First-principles data

Within DFT-HSE06, Sb2S3 (space group R-3m, no. 166) is found to have a computed minimum direct band gap of 0.83 eV and a computed band gap with SOC of 0.73 eV. In experiments on Sb2S3 (Pnma), the smallest direct gap is 1.72 eV (single crystal, direct, optical absorption). In experiments on Sb2S3 (orthorhombic), the band gap is 1.7 eV (0 K, approximate).

Within DFT-HSE06, CdGa2Se4 (space group R3) is found to have a computed minimum direct band gap of 2.34 eV and a computed band gap with SOC of 2.26 eV. Experimentally, CdGa2Se4 (I-4) has a smallest direct gap of 2.41 eV (direct, optical absorption). Experimentally, CdGa2Se4 (defect chalcopyrite, I-4) has a band gap of 2.43 eV (298 K).

Within DFT-HSE06, Na2Ag2GaAl3O8 (space group P1, no. 1) is found to have a computed minimum direct band gap of 3.53 eV, a computed band gap with SOC of 3.07 eV, a D_calc of 4.37 g/cc and an energy relative to competing phases of 24 meV per atom.

15R-ZnS was studied in HSE06+D3, where its computed minimum direct band gap equals 3.51 eV, its D_calc equals 4.20 g/cc and its energy relative to competing phases equals -539 meV per atom. Experimentally, ZnS (wurtzite, P63mc) has a density of 4.09 g/cm³ (natural mineral). Experimentally, ZnS (zinc blende, F-43m) has a band gap of 3.68 eV (direct, bulk).

Na2GeO3 (space group Cmc21, no. 36) was studied in DFT-HSE06, where its computed minimum direct band gap equals 5.19 eV and its computed band gap with SOC equals 4.97 eV.

Within DFT-HSE06, InGaSe3 (space group P31c, no. 159) is found to have a computed minimum direct band gap of 1.24 eV.

Dy4Sn3O12 (space group P-1, no. 2) was studied in DFT-HSE06 (remark: 4f levels left out), where its computed minimum direct band gap equals 4.49 eV.

Within DFT-HSE06, CaGe2O5 (space group Pbca) is found to have a computed minimum direct band gap of 5.14 eV.

Within DFT-HSE06, CuHf2V6O18 (space group P-1, no. 2) is found to have a computed minimum direct band gap of 2.72 eV, a D_calc of 4.88 g/cc and an energy relative to competing phases of 37 meV per atom.

Within DFT-HSE06, Sc2V2O7 (space group Fd-3m, no. 227) is found to have a computed minimum direct band gap of 2.63 eV, a D_calc of 4.47 g/cc and an energy relative to competing phases of 61 meV per atom.

Within DFT-HSE06, Ba3SiTeSe4 (space group I4/mcm, no. 140) is found to have a computed minimum direct band gap of 2.22 eV.

BiGeSe2I (space group R3m, no. 160) was studied in DFT-HSE06, where its computed minimum direct band gap equals 1.64 eV.